Computed values

formula, case, theory, remark, result
Rh(acac)3 adsorbed on Si-terminated MnP-type RhSi(011) (axes b < a < c) precovered with 2.5 N(CH3)2 per nm², "1.58 nm² cell, acac: acetylacetonate", r2SCAN+rVV10//rev-vdW-DF2, the same calculation in rev-vdW-DF2 missed its lab check on clean surfaces, adsorption energy E_ads (negative = bound) -1.27 eV
SiH4 adsorbed on bare anatase TiO2(101), "coverage 0.86 per nm², intact", rev-vdW-DF2//r2SCAN+rVV10, not checked against measurements, adsorption energy (negative if bound) -0.28 eV
MoOBr on Mo(321), -, RPBE//rev-vdW-DF2, "the same calculation in rev-vdW-DF2 missed its lab check; some starts fell apart, so it may be short-lived", "adsorption energy E_ads (negative = bound) -5.55 eV; E_form using solid Mo and HBr, H2O and H2 gases as references -2.88 eV"
"acetylacetone (enol) adsorbed on amorphous Si2N2O with 1.7 NH2, 3.4 OH and 3.4 NH per nm²", "molecular adsorption, coverage 0.85 nm⁻²", RPBE-D3//r2SCAN+rVV10, "not checked against measurements; one small patch, and a learned potential made the glass; the surface is metastable, as it has a lower form", adsorption energy (negative if bound) -0.75 eV
PF3 adsorbed on the mixed aluminum/nickel-terminated (110) face of NiAl already covered with 4.9 Al(CH3) species per square nanometer, simulation cell of 1.64 nm² in the surface plane, RPBE//rev-vdW-DF2, the same calculation in rev-vdW-DF2 missed its lab check on clean surfaces, adsorption energy E_ads (negative = bound) -0.26 eV
SiH(NMe2)3 adsorbed on α-cristobalite SiO2(101) with 2.4 OSiMe3 and 2.4 OH per nm², "coverage 0.61 per nm², intact", RPBE-D3//r2SCAN+rVV10, "not checked against measurements; distant slab atoms move, so it may depend on the cell's size; one of several forms of this termination", adsorption energy (negative if bound) -0.62 eV
AlMe2Cl adsorbed on β-Si3N4(0001) with 6.0 Cl and 6.0 NH per nm², "molecular adsorption, coverage 0.67 nm⁻²", RPA+rSE@PBEsol//r2SCAN+rVV10, "not checked against measurements; counts from the monomer, though the vapour can be largely dimers; at best metastable, as a reacted form is lower in r2SCAN+rVV10", adsorption energy (negative if bound) -0.41 eV
"tBuNH2 adsorbed on fluorinated monoclinic HfO2(-111), with 18.3 F per nm²", "molecular adsorption, coverage 0.76 nm⁻²", HSE06-D3//r2SCAN+rVV10, "not checked against measurements; the surface is metastable, as it has a lower form; a bond of the surface opens", adsorption energy (negative if bound) -1.54 eV
Hf(NMe2)4 adsorbed on bare wurtzite ZnO(10-10), "molecular adsorption, coverage 0.54 nm⁻²", rev-vdW-DF2//r2SCAN+rVV10, not checked against measurements, adsorption energy (negative if bound) -3.34 eV
"CF2/H:4H-SiC(0001), with each top-layer Si bonded to a single H", "molecular adsorption, coverage 1.02 nm⁻²", rev-vdW-DF2//r2SCAN+rVV10, "not checked against measurements; at best metastable, as a reacted form is lower in r2SCAN+rVV10", adsorption energy (negative if bound) -0.10 eV
Cu(111) with adsorbed cyclo-CH2CH2CH2CH2CH2CH2CH2CH2, -, rev-vdW-DF2, this method missed its lab check, adsorption energy E_ads (negative = bound) -0.62 eV; ΔE_f [CH4(g)/H2(g) reference] 4.85 eV
Ru(C6H6)(tmm) adsorbed on Ru(0001) precovered with 12.6 O per nm², "1.59 nm² cell, tmm: trimethylenemethane", RPBE//rev-vdW-DF2, "the same calculation in rev-vdW-DF2 missed its lab check on clean surfaces; includes a transfer of charge that depends on the cell, and is probably overstated", adsorption energy E_ads (negative = bound) 0.06 eV